With HISS, we obtain for O_i point defect near the interface of a-Al<sub>2</sub>O<sub>3</sub> on a-InGaZnO<sub>4</sub> (4.4 Å into the amorphous InGaZnO4 from interface 1, bonded to 2 O at charge +2, bonded to 2 Ga + 1 Zn at charge -2) (remark: one site in one model; includes a wider rearrangement of the stack; the defect moves or rebonds away from this site; its depth differs with its charge; the same calculation in HSE06 missed its lab check) a defect level (+2/0) above E<sub>V</sub> of a-InGaZnO<sub>4</sub> of 1.35 eV.
With DFT-HSE06, we obtain for Si-site Ga near the a-SiO<sub>2</sub>/a-InGaZnO<sub>4</sub> interface (0.1 Å into the amorphous SiO2 from interface 1, at a site bonded to 4 O) (remark: one site in one model; this method missed its lab check) a defect level (0/-1) above E<sub>V</sub> of a-InGaZnO<sub>4</sub> of 1.06 eV, a trap depth below the conduction band of amorphous InGaZnO<sub>4</sub>, 0/-1 transition of 1.56 eV, a defect level (0/-1) above E<sub>V</sub> of a-SiO<sub>2</sub> of 1.45 eV and a trap depth below the conduction band of amorphous SiO<sub>2</sub>, 0/-1 transition of 6.02 eV.